Simulation summary

Formula & Symmetry & Theory & Remark & D$_{calc}$ [g cm⁻³] & measured \\
\hline
orthorhombic Te & Cmmm & r²SCAN+rVV10 & elastically unstable & 6.17 & Te (hcp): density = 6240 kg/m³ \\
TiNbN & Pmmn & r2SCAN & - & 6.65 & - \\